DFT results

formula & symmetry & case & experimental value & theory & remark & result \\
\hline
CuPt-ordered InP₀.₅As₀.₅ & R3m, no. 160 & - & - & GGA-PBEsol & - & energy relative to the P3m1 structure -1.70 meV/atom \\
Mg₂HgZnS₄ & P4mm, no. 99 & - & - & GGA-PBEsol & - & volume 18.0 Å³ per atom \\
α-Ti & P63/mmc & - & - & PET-OMat-S (machine-learned potential) & without LO-TO splitting & top optical phonon 241 cm⁻¹ \\
Y₂ScInN₄ & R3m, no. 160 & -0.5% biaxial strain in the (11-20) plane & - & GGA-PBE & - & lattice constant a 3.377 Å; lattice constant c 32.44 Å; density 6.097 g/cm³; mean distance to the nearest neighbour 2.348 Å; shortest distance from Sc to its first shell of neighbours 2.280 Å; longest distance from Sc to its first shell of neighbours 2.356 Å \\
TiVO4 & Cmmm & -2.4% biaxial strain in the (100) plane & - & r²SCAN & - & net moment 0.17 μB per atom \\
FeSi-type osmium monosilicide & P2₁3, no. 198 & - & band gap = 0.34 eV (cubic FeSi type, 300 K) & HSE06@PBE & - & calculated band gap 1.06 eV \\
In₂SbAlAs₄ & P3m1, no. 156 & - & - & GGA-PBEsol & - & energy of formation -0.05 eV per atom \\
Ti4SiAl3 & Cmmm & - & - & PET-OMAD-S (machine-learned potential) & - & volume 15.3 Å³ per atom \\